compound, symmetry, case, functional, remark, result
ordered Mg0.8Zn0.2Se, R3m, -, HSE06, -, calculated minimum vertical gap between the valence and conduction bands 3.02 eV; calculated Eg^SOC 2.89 eV
Mg2CdZn2S5, Cm, -, r2SCAN+rVV10, -, net magnetic moment μ 0.0 Bohr magnetons per atom
TbFe2GeN, Cmcm, (110) surface, r²SCAN, -, surface energy 1.9 J m⁻²
Tl24SrHg7Br40, I-4m2, (100) surface, r²SCAN, perhaps lowered by a distortion, surface energy 0.1 J m⁻²
Ti4N3, R-3m, "element: N, temperature: 1200, vacancies: 2", "PET-MAD, by classical dynamics", an upper limit, "log10 of the N tracer diffusion coefficient (or its upper bound) at 1200 K with 2% N vacancies, from MD with a universal interatomic potential -8.08 cm²/s"
Sr4IrZn3, Pmm2, -, r²SCAN, -, ρ 5.20 g/cc; E_compound − E_competing phases 27 meV per atom; cohesive energy (E_coh) 2.59 eV per atom; D(EF) 0.62 per eV per atom
BaZr(AsO4)2, C2/m, -, HSE06, -, calculated minimum vertical gap between the valence and conduction bands 5.81 eV; calculated Eg^SOC 5.81 eV; ρ 4.30 g/cc; E_compound − E_competing phases -7 meV per atom
Cu2BeGeS4, I-42m, -, HSE06, -, calculated minimum vertical gap between the valence and conduction bands 1.60 eV; calculated Eg^SOC 1.51 eV
NaInSn2, P212121, -, r2SCANh, -, V/N 30 Å³/atom
lautite (CuAsS), Pnma, -, HSE06, -, calculated minimum vertical gap between the valence and conduction bands 0.95 eV; calculated Eg^SOC 0.56 eV
Lu2GeTe, I41/amd, (101) face, r2SCAN+rVV10, -, work function 3.9 eV
Sc3BO6, Pnma, -, "r2SCAN, harmonic", -, "r2SCAN frequency of the lowest optical mode at Γ (negative values denote imaginary frequencies) 117 cm-1; max. phonon frequency at q = 0 (r2SCAN, without NAC) 977 cm-1; minimum r2SCAN phonon frequency at cell-doubling zone-boundary points (negative if imaginary) 72 cm-1; frequency of the leading phonon instability in r²SCAN (negative, 0 if no mode is unstable) 0 cm-1; highest phonon frequency calculated with r2SCAN 1076 cm-1; r²SCAN mean phonon frequency 449 cm-1"
ScInTe3, R3m, -, r2SCAN+rVV10, -, calculated bandgap 0.8 eV
Mn2Co3Si, P-3m1, "(01-12) face, slab: large", RPBE, -, RPBE ΔE_ads(*O) -0.927 eV
AgZn2O(BO3), P1, V_O^0, r2SCAN+rVV10, -, change in net spin moment caused by a single vacancy 0.00 μ_B
FeVTe2, P21/c, (100) face, r2SCAN+rVV10, -, work function 4.7 eV
rock-salt lanthanum arsenide, -, -, r2SCAN+rVV10, -, net magnetic moment μ 0.0 Bohr magnetons per atom
Fe2CoAl4, I4/mmm, (101) face, r²SCAN, -, surface energy 1.7 J m⁻²
MnNi5, Cmmm, (131) face, r²SCAN, "on (131), next to Mn and Ni", r2SCAN dissociative adsorption energy of H2 (adjacent fragments) -1.24 eV
HfV2Ga4, I4/mmm, -, r²SCAN, -, net magnetic moment μ 0.0 Bohr magnetons per atom
MgSn3Br8, R-3m, -, r2SCAN+rVV10, -, V/N 32 Å³/atom
RbSbB2O6, Pmn21, -, "G₀W₀@r2SCAN, before the exciton", -, calculated G₀W₀ quasiparticle gap (excitonic effects neglected) 6.39 eV
K5CuSb2, R-3m, -, r²SCAN, -, ρ 2.92 g/cc; E_compound − E_competing phases 1 meV per atom; cohesive energy (E_coh) 2.15 eV per atom
Sc5ZrN6, C2/m, (10-1) surface, r²SCAN, -, work function 2.4 eV
As2Te, P-3m1, (0001) face, r2SCAN+D4, -, surface energy 0.2 J m⁻²
Sn5Se6, C2/m, -, HSE06, -, calculated bandgap 0.0 eV
Ga4GeSb2Te, I-4, -, HSE06, -, calculated bandgap 1.0 eV
V2B3, Cmcm, dilute Y solute, r²SCAN, -, ΔH_sol(Y) 1.48 eV; yttrium solution energy E_sol at saturation 3.19 eV; volume change per Y solute atom 11.6 Å³
Sc3NiSi3, C2/m, -, PBEsol, -, net magnetic moment μ 0.0 Bohr magnetons per atom
Ir4Zn3Si, I4/mmm, (116) face, r²SCAN, -, surface energy 2.1 J m⁻²
Ba2ZnSi2O7, C2/c, -, r²SCAN, -, compression modulus 85 GPa
orthorhombic barium indate, -, "V_O^0, in the oxygen-rich limit", r²SCAN, -, formation energy E_f 3.2 eV